First-principles data

We ran HISS+SOC on the Tl4ZrTe4(110) surface (C2/m) (film thickness 4.0 Å) and found that its ionization potential (IP) is 4.57 eV.

We ran HSE06 on the Tl2TiO3(100) surface (Pnma) (film thickness 18.9 Å) and found that its ionization potential (IP) is 5.43 eV.

We ran HSE06 on Te substituting for S in a sheet of NbS2H (1 in 18) (remark: doubtful) and found that its ionization potential (IP) is 7.07 eV.

When the NbSiC2(100) surface (Pmn21) (film thickness 6.3 Å) is calculated with PBEsol, the ionization potential (IP) is 4.26 eV.

When the In3Al2P4Sb(11-20) surface (R3m) (film thickness 6.2 Å) is calculated with LDA, the ionization potential (IP) is 5.33 eV.

We ran r2SCAN on the BaGeAs2(110) surface (I-42d) (film thickness 7.9 Å) and found that its ionization potential (IP) is 4.06 eV.

When the AlSiCN(11-20) surface (P3m1) (film thickness 9.3 Å) is calculated with WC, the ionization potential (IP) is 5.29 eV.

We ran r2SCAN on the Y3ScC2Se2(11-20) surface (P3m1) (film thickness 5.5 Å) and found that its ionization potential (IP) is 3.66 eV.

When the (100) surface of Cs2MgSnTe4 (I-42m) (13.6 Å film) is calculated with PBEsol, the ionization potential (IP) is 5.28 eV.

We ran r2SCAN+D3(BJ) on the (110) surface of Ti2Pd2GaBi (I-42d) (4.3 Å film) and found that its ionization potential (IP) is 4.24 eV.

We ran HSE06 on the BaCuCoF6(100) surface (C2) (film thickness 5.6 Å) and found that its ionization potential (IP) is 6.88 eV.

We ran r2SCAN on the CsK2AsO4(100) surface (I-42m) (film thickness 15.9 Å) and found that its ionization potential (IP) is 5.41 eV.

We ran HSE12 on the M-type TbTaO4(010) surface (film thickness 5.5 Å) and found that its ionization potential (IP) is 8.42 eV.

We ran LDA on a sheet of Mo2S2SeTe (C2/m) (3 layers) (remark: doubtful) and found that its ionization potential (IP) is 4.76 eV.

When the (110) surface of Hg2SeTe (I-42d) (6.7 Å film) is calculated with WC, the ionization potential (IP) is 5.14 eV.

We ran r2SCAN+D3(BJ) on an atomically thin sheet of HfZrS2Se2 (P21/m) (layer count 2) and found that its ionization potential (IP) is 6.21 eV.

We ran HISS on an atomically thin sheet of HfSeTe (Cm) (layer count 2) (remark: doubtful: this k-mesh is coarse for a metal) and found that its ionization potential (IP) is 5.35 eV.

We ran PBEsol on the (110) surface of Rb2HgO2 (I4/mmm) (11.6 Å film) and found that its ionization potential (IP) is 3.87 eV.

We ran r2SCAN on a (010) film of ScAlO3 (about 8 Å thick (on the ordered crystal's own axes), with Ga for the outermost Sc) and found that its ionization potential (IP) is 6.65 eV.

We ran LDA on an atomically thin sheet of AsSeCl (P21/m) (layer count 2) and found that its ionization potential (IP) is 5.95 eV.

When Bi substituting for S in a sheet of SnSSe (1 in 12) is calculated with r2SCAN (remark: doubtful), the ionization potential (IP) is 6.09 eV.

We ran PBEsol on the LaSbO4(001) surface (C2/c) (film thickness 10.2 Å) and found that its ionization potential (IP) is 5.68 eV.

When the Cd2SPo(110) surface (I-42d) (film thickness 8.9 Å) is calculated with HSEsol, the ionization potential (IP) is 5.81 eV.

We ran r2SCAN+D3(BJ)-ATM on the SrScAgSSe2(110) surface (Cmcm) (film thickness 3.8 Å) and found that its ionization potential (IP) is 4.91 eV.